First-principles data

| formula | system | functional | remark | C_Q(⁶⁷Zn) [MHz] |
|---|---|---|---|---|
| a-InGaZnO₄ | Zn atom (bonded to 5 O; 3.73 Å from the defect) at an O vacancy (charge +2; the missing O was bonded to 2 In, 1 Ga and 1 Zn; nearest metals Ga at 2.2 Å, Zn at 2.4 Å, In at 2.4 Å, In at 3.0 Å and Zn at 3.4 Å) | HSE06 on r²SCAN geometries | such values missed their lab check; a learned potential made the glass | 16.5 |
| a-InZnO (In:Zn = 1:3) | Zn atom (bonded to 4 O; 3.08 Å from the defect) at an O vacancy holding two H (charge 0; as two H on metals; the missing O was bonded to 2 In and 2 Zn; nearest metals Zn at 1.9 Å, Zn at 2.3 Å, In at 2.4 Å, In at 2.6 Å and Zn at 2.7 Å) | HSE06 on r²SCAN geometries | such values missed their lab check; a learned potential made the glass; includes a lasting rearrangement of the glass | -27.2 |
| amorphous In-Ga-Zn oxide (In:Ga:Zn = 1:1:4) | Zn atom (bonded to 4 O at 1.88 to 2.07 Å), defect-free, quenched sample 2 | LAK on r²SCAN geometries | such values missed their lab check; a learned potential made the glass | 21.5 |